First-principles data

hydroxylated (101) surface of α-cristobalite SiO₂, 4.9 OH nm⁻², all single silanols, reaction O-H* + Fe(acac)3 → O-Fe(acac)2* + Hacac (first ligand exchange), 1.63 nm² cell by rev-vdW-DF2//r2SCAN+rVV10 (remark: r2SCAN+rVV10 missed its lab check on barriers; a higher saddle may lie on the way; no saddle was found) -> forward reaction barrier from the adsorbed state 0.61 eV, energetic span δE, max(Ej − Ei) with state j after state i, desorption included 0.61 eV